* (1 1 0)-oriented Mg5Zn surface [P4/mmm], 4.5-Å-thick slab: LDA (remark: doubtful: it includes the strain energy of another functional's geometry) γ_surf 0.82 J m⁻²
* Fe5Ni6Ge, (001)-oriented film, around 10 Å in thickness, indices relative to the ordered structure's axes: HSE06 calculated band-gap energy 0.00 eV
* TiIrCo4 [F-43m], substitutional Nb impurity at the Ti site (NbTi), 25% Nb doping: WC mean density of states in a window of roughly ±0.4 eV centred on EF 1.309 states/eV per atom, electron spin polarization in an energy window around EF -48.75 %, total spin magnetic moment of the cell 22.62 Bohr magnetons, largest local spin magnetic moment μ_spin 1.447 Bohr magnetons
* NaBaAgSnSe4 [I-4]: PBEsol min. optical phonon freq. at Γ (imag. as negative) 31.15 1/cm
* (1 0 1)-oriented AcZnAsO surface [P4/nmm], 11.3-Å-thick slab: r²SCAN γ_surf 0.82 J m⁻²
* Ba2Pt8As [Cm], neutral As on the Pt site (AsPt) (next to 1 As), 33-atom supercell, elemental reference states: PBEsol defect formation enthalpy ΔHf -0.25 eV
* Pd3Ag [Cmmm], neutral interstitial N (N_i), 32-site supercell, μ_Ag at the Ag-rich limit: r2SCAN+rVV10 (remark: doubtful: it includes the strain energy of another functional's geometry) defect formation enthalpy ΔHf 1.08 eV
* NaLaNiWO6 [P21/m], neutral O vacancy (VO) (site 4 of 4), periodic cell with 40 atoms: HSE06 calculated E_LUMO − E_HOMO 0.817 eV, total spin magnetic moment of the cell 6 Bohr magnetons, largest local spin magnetic moment μ_spin 1.740 Bohr magnetons
* MnFe4 [R-3m], Zn substituting for Mn, 1 in 7: HISS mean density of states in a window of roughly ±0.4 eV centred on EF 0.286 states/eV per atom, electron spin polarization in an energy window around EF -36.22 %, total spin magnetic moment of the cell 99.77 Bohr magnetons, largest local spin magnetic moment μ_spin 3.769 Bohr magnetons
* IrIn2 [Fm-3m], neutral Ir self-interstitial (Ir_i), periodic cell with 24 atoms: optB88-vdW mean density of states in a window of roughly ±0.4 eV centred on EF 0.439 states/eV per atom
* TiSnSe4 [C2/m], sheet, 4 layers: r2SCAN+D3(BJ) work function Φ 6.03 eV
* Sc2Co3Al, (10-10)-oriented film, around 9 Å in thickness, indices relative to the ordered structure's axes, outermost Co exchanged for Ni: HSE12s magnetic moment per atom 0.63 μB/atom
* Hf3AlN [Cmcm], Ca substituting for Hf (14-fold site), 16.7% Ca: r²SCAN lattice parameter along the a axis 3.294 Å, unit-cell parameter b 11.44 Å, cell length c 9.253 Å, average bond length at the dopant site (2 nearest neighbors) 2.455 Å, volumetric strain based on volume per atom 4.885 %
* Cu2Al3 [P-3m1], substitutional Rh impurity at the Cu site (RhCu), 1 in every 18 substituted: HSE06 mean density of states in a window of roughly ±0.4 eV centred on EF 0.203 states/eV per atom
* CeTeCl, (001)-oriented film, ~8 Å thick, outermost Te replaced by S: HSE12s magnetic moment per atom 0.33 μB/atom
* (0 0 1)-oriented trirutile WV2O6 surface, 4.3-Å-thick slab: BEEF-vdW work function Φ 3.81 eV